Computed values

| compound | symmetry | system | theory | remark | calculated minimum direct band gap [eV] |
|---|---|---|---|---|---|
| Ba2Ag2PAs | P-6m2, hexagonal | - | MS2 | doubtful: the gap is so narrow that the bands may be crossed or inverted | 0.347 |
| K2Hf2O5 | Pnna, orthorhombic | -2.25% biaxial strain in (001), no Poisson relaxation | DFT-PBEsol | - | 4.493 |
| HfSi3O8 | P2, monoclinic | biaxially strained by -0.75% in the (001) plane | DFT-r2SCAN | - | 5.569 |
| InGaAsP | Pmm2 | - | DFT-HSE06 | - | 1.157 |